DFT results

| Crystal | System | Method | Remark | Result |
|---|---|---|---|---|
| aqueous hydrolysis of the Si-N bond of SiF3-N(SiH3)2 (Si3N4 cluster model) assisted by ethylenediamine (EDA) | 1 M etchant, 3 more waters treated explicitly, associative channel | r2SCAN-D4/SMD//B3LYP-D4 | this method missed its lab check; in ωB97M-V/SMD it lies below a neighboring minimum, so is no barrier from that side | ΔG‡ of TS2 (2 H transfers) measured from the separated reactants at 25 °C -13.8 kJ mol⁻¹ |
| titanium at the coincidence-lattice interface between Mo(110) and the Si-terminated (111) face of cubic 3C-SiC | Mo replaced by a solute atom 1.0 Å from the interface, coverage one solute per 0.84 nm², 6 and 5 surface cells matched, relative rotation 19.5°, SiC strained 2.3% and 0.2% | DFT (r2SCAN) | not checked against measurements; an idealized interface, with no sites tried inside the SiC | segregation energy from substitutional solution in bulk molybdenum (negative when the solute is bound) -0.17 eV |
| amorphous Al2O3 with 7.2 OH/nm² | reaction [C5H7O2]* + MoCl5 → Cl* + [C5H7O2]MoCl4* at a full inhibitor layer of acetylacetone (enol) (bound by Hacac + OH* → C5H7O2* + H2O; 3.6 per nm²), less one molecule per cell,, lateral cell area 1.11 nm², under 10 Pa of gas | transition-state theory on rev-vdW-DF2//r2SCAN+rVV10 | not checked against measurements; an unconfirmed saddle; one patch of a glass that a learned potential made; the slab has a lower form; with estimated vibrations | decadic logarithm of the rate coefficient in s⁻¹ for reaction out of the adsorbed state at 400 °C -1.7 |
| *CH3C(O)CHC(CH2)O → *CH2C(O)CHC(CH2)O + *H over Co(0001) | - | harmonic transition-state theory on rev-vdW-DF2 | this method missed its lab check on barriers | log10(k1/s⁻¹), forward step, T = 200 °C 6.0; log10(k1/s⁻¹), forward step, T = 300 °C 7.2; log10(k1/s⁻¹), forward step, T = 400 °C 8.1; log10 kb (s⁻¹ per site, unit coverages) at 300 °C 5.6 |